First-principles data

gaseous Fe(CO)3(PF3), name: tricarbonyl(trifluorophosphine)iron
functional: B2GP-PLYP-D3(BJ)//ωB97X-D3(BJ)
remark: not checked against measurements; spin-contaminated
anion vertical detachment energy: 2.91 eV

gaseous Co(CO)2(NO)(NH3), name: amminedicarbonyl(nitrosyl)cobalt
functional: r²SCAN-D4//ωB97X-D3(BJ)
remark: not checked against measurements; an electronic state is unsure
anion vertical detachment energy (the anion is in loosely held pieces): 2.42 eV